{"compound": "B2 AlNi", "space_group": "Pm-3m", "method": "TPSS", "remark": "without LO-TO splitting", "highest zone-center phonon frequency [cm⁻¹]": 310}
{"compound": "Sn2KAsBr2", "space_group": "P-6m2", "system": "strained +2.4% in shear between [0001] and [11-20]", "method": "PET-MAD-S 1.6 (machine-learned potential)", "remark": "without LO-TO splitting", "highest zone-center phonon frequency [cm⁻¹]": 189}